First-principles data

We ran r2SCAN on rhombohedral LuAlB2O6 (space group R-3) and found that its E_form is -3.15 eV atom⁻¹.

We ran PBE on MgTiB2H2 (space group R3m) and found that its calculated bandgap energy is 0.00 eV.

We ran PBEsol+DMFT at 600 K on trigonal PdMnCoF6 (space group P312) (double counting: following, kelvin: 600) and found that its magnetic-ion share of the DMFT DOS at the gap edge where that share is smaller (0 if gapless or if a wide band sets the gap) is 79 %.

We ran r²SCAN+D4 on triclinic As8S9Cl2 (space group P1) and found that its volume is 26.8 Å³ per atom.